Calculated properties

Calculations on Sr₂CuO₂Br₂ (I4/mmm, #139) (+2.25% uniaxial strain along [001], other dimensions held) with rev-vdW-DF2+U yield a density of states within about 0.2 eV of the Fermi energy of 0.119 states/eV per atom.
With DFT-LDA, we obtain for YRu2Si2 (I4/mmm) a density of states within about 0.2 eV of the Fermi energy of 0.505 states/eV per atom.
Calculations on WNiCuAl (P4mm, #99) with DFT (PBE) yield a density of states within about 0.2 eV of the Fermi energy of 0.533 states/eV per atom, an average electron speed at the Fermi level of 4.350 10⁵ m/s, a polarization-averaged intraband plasma energy of 5.153 eV, a bare in-plane plasma frequency ωp,ab of 5.548 eV, an intraband plasma energy for polarisation parallel to the c axis of 4.254 eV and a ρ0λ averaged over transport directions of 10.47 10⁻¹⁶ Ω m².
Calculations on PtCu (P3m1) (+1.5% biaxial strain in the (0001) plane) with RPBE yield a density of states within about 0.2 eV of the Fermi energy of 0.584 states/eV per atom.
With DFT (PBEsol), we obtain for PtFeCo₃Ni₃ (P4mm, #99) a density of states within about 0.2 eV of the Fermi energy of 1.131 states/eV per atom, a spin polarization near the Fermi level of -67.12 % and a maximum spin magnetic moment on a single atom of 2.779 μB.
Calculations on MnFeCo₄Ni₂ (P3m1, #156) (+1% biaxial strain in the (0001) plane) with WC yield a density of states within about 0.2 eV of the Fermi energy of 1.116 states/eV per atom, a spin polarization near the Fermi level of -32.26 % and a maximum spin magnetic moment on a single atom of 2.446 μB.
Calculations on CuSn₂ZnO₄ (P4mm, #99) (at 8 GPa) with rVV10 yield a density of states within about 0.2 eV of the Fermi energy of 0.227 states/eV per atom.
With DFT (r2SCAN), we obtain for CaHgF₃ (R3c, #161) a density of states within about 0.2 eV of the Fermi energy of 0.453 states/eV per atom.
Calculations on Pt₃CuAl₄ (R3, #146) with DFT (PBEsol) yield a density of states within about 0.2 eV of the Fermi energy of 0.237 states/eV per atom.
Calculations on SnSi3 (P3m1) (on the lattice of GeSi3) with DFT-LDA yield a density of states within about 0.2 eV of the Fermi energy of 0.118 states/eV per atom.
Calculations on NbMo₂CN₂ (P3m1, #156) (+1.5% shear strain between [0001] and [11-20]) with DFT (PBE) yield a density of states within about 0.2 eV of the Fermi energy of 0.331 states/eV per atom, an E_strain of 1.269 meV/atom and a tangential stress of 2.621 GPa.
With DFT (PBEsol), we obtain for Ti₂Ga₂SnGe (P4mm, #99) (-3.6% biaxial strain in the (001) plane, other dimensions held) a density of states within about 0.2 eV of the Fermi energy of 0.530 states/eV per atom, an E_strain of 34.82 meV/atom and a ⟨σ∥⟩ (tension positive) of -9.680 GPa.
Calculations on GaN (Fm-3m) (on the lattice of ScN) with PW91 (remark: doubtful) yield a density of states within about 0.2 eV of the Fermi energy of 0.122 states/eV per atom.
Calculations on SbAs (R3m, #160) (+4.5% shear strain between [11-20] and [0001]) with WC yield a density of states within about 0.2 eV of the Fermi energy of 0.105 states/eV per atom.
With DFT-LDA, we obtain for Si₅C₃Ge₂ (R3m, #160) (at 10 GPa) (remark: doubtful: the k-mesh, or the interpolation on it, may be too coarse) a density of states within about 0.2 eV of the Fermi energy of 0.198 states/eV per atom.
Calculations on NiAu (C2/m, #12) with DFT (PBE) yield a density of states within about 0.2 eV of the Fermi energy of 1.227 states/eV per atom, a spin polarization near the Fermi level of -66.11 % and a maximum spin magnetic moment on a single atom of 0.482 μB.
Calculations on ZrAgSiAs (P4/nmm, #129) with DFT (PBEsol) yield a density of states within about 0.2 eV of the Fermi energy of 0.222 states/eV per atom.
With AM05, we obtain for WAl (Cmmm, #65) (on the lattice of NbAl) a density of states within about 0.2 eV of the Fermi energy of 0.740 states/eV per atom and an average electron speed at the Fermi level of 5.934 10⁵ m/s.
With DFT (PBEsol), we obtain for Ba₃C (P6₃/mcm, #193) a density of states within about 0.2 eV of the Fermi energy of 0.867 states/eV per atom.
Calculations on WC-type TaN (-4.5% biaxial strain in the (0001) plane, other dimensions held) with SCAN yield a density of states within about 0.2 eV of the Fermi energy of 0.027 states/eV per atom, an E_strain of 136.6 meV/atom and a ⟨σ∥⟩ (tension positive) of -50.18 GPa.
With DFT-LDA, we obtain for AgIn₂Bi (Cmmm, #65) (on the lattice of AgIn2Sn) (remark: doubtful) a density of states within about 0.2 eV of the Fermi energy of 0.450 states/eV per atom and an average electron speed at the Fermi level of 9.568 10⁵ m/s.
Calculations on FePtNi₆ (P4/mmm, #123) with DFT (r2SCAN) yield a density of states within about 0.2 eV of the Fermi energy of 0.986 states/eV per atom, a spin polarization near the Fermi level of -67.70 % and a maximum spin magnetic moment on a single atom of 3.090 μB.
Calculations on NbIr (Pmma, #51) with TPSS yield a density of states within about 0.2 eV of the Fermi energy of 0.988 states/eV per atom and an average electron speed at the Fermi level of 4.131 10⁵ m/s.
With DFT (r2SCAN), we obtain for PbHgSe₂ (R-3m, #166) (at 1 GPa) a density of states within about 0.2 eV of the Fermi energy of 0.138 states/eV per atom.